Simulation summary

Compound, Space group, Case, Theory, Remark, Result, measured
Hf5Pd3, P4/mmm, "(110) surface, 11.4 Å slab", DFT-PBEsol, -, E_surf 1.92 J m⁻², -
TiS3, Cmcm, "2D sheet, number of layers: 1", revTPSS, doubtful: the gap is so narrow that the bands may be inverted, m_e* 0.55 m_e, -
ScAuCuGa, F-43m, "(110) surface, 6.7 Å slab", DFT-PBEsol, -, E_surf 1.33 J m⁻², -
Pt2AgTe3, P-3m1, "point defect Te_i×, calculated in a cell of 36 atoms", DFT-r2SCAN, doubtful: a label or description may not fit the structure that was computed, DOS near E_F (about ±0.4 eV) 0.256 states/eV per atom, -
CaTlI3, P2_1/m, "2D sheet, 4-layer", r2SCAN+rVV10, -, cleavage energy E_cl 0.24 J m⁻², -
SrAu2ZnGa, I-4m2, -, PET-OMat-S (machine-learned potential), -, lowest q = 0 optical phonon frequency ν_opt (minus sign if imaginary) 47.33 cm^-1, -
CsZnInP2, C2/m, "(010) surface, 6.2 Å slab", DFT (LDA), doubtful: the gap is so narrow that the bands may be crossed or inverted, theoretical E_g^dir 0.147 eV, -
TaSi2, I4/mmm, -, DFT-r2SCAN, -, theoretical E_g 0.00 eV, "TaSi2 (P6222): band gap = 0 eV (a metal, no gap)"
zinc-blende BeSe, F-43m, "Bi substituting for Be, 1 in 27", DFT-r2SCAN, doubtful, substitution energy 5.43 eV, -
SnSiGe2, Imm2, "(010) surface, 13.6 Å film, hydrogen-capped", DFT-HSE06, -, EA 3.94 eV, -
HfZrSeSTe2, C2/m, -, MS-B86bl, doubtful: it includes the strain energy of another functional's geometry, HfZrSe2Te2–HfZrS2Te2 mixing energy (P-3m1 endmembers as reference) 0.260 meV/atom, -
Au3SbBi2, -, "(100) film, about 14 Å thick ({11-20} on the underlying hexagonal axes), with Pb for the outermost Bi", DFT-PBEsol, -, work function Φ 4.08 eV, -